Computed values

| compound | system | functional | remark | free energy of the pre-reaction complex with respect to the isolated reactants at 25 °C [kJ/mol] | ΔG‡(TS1) vs. separated reactants (Si–O formation, 25 °C) [kJ/mol] | free-energy difference at 25 °C (first intermediate, an adduct, minus separated reactants) [kJ/mol] | ΔG(IM2) relative to isolated reactants (adduct, T = 25 °C) [kJ/mol] | free energy of the H-transfer transition state TS3 relative to the isolated reactants at 25 °C [kJ/mol] | Gibbs free energy of the third intermediate (adduct) relative to the separated reactants at 25 °C [kJ/mol] |
|---|---|---|---|---|---|---|---|---|---|
| Si-N bond breaking by H2O (NH3-assisted, aqueous, Si3N4 cluster model Si(NH2)F2-N(SiH3)2) | extra explicit waters: 3, etchant: 1 M, mechanism: associative | LC-ωPBE-D3(BJ)/SMD//B3LYP-D4 | this method missed its lab check | 30.5 | 35.4 | 27.6 | -18.9 | -13.9 | -18.9 |